Simulation summary

Formula	Space group	Method	Result
Sc<sub>3</sub>AlN	Pm-3m	r²SCAN	E<sub>form</sub> -1.20 eV atom⁻¹
RbCo<sub>2</sub>As<sub>2</sub>	I4/mmm	GGA-PBEsol	line resistivity at 8 nm linewidth and 300 K (square cross-section) 31.2 μΩ-cm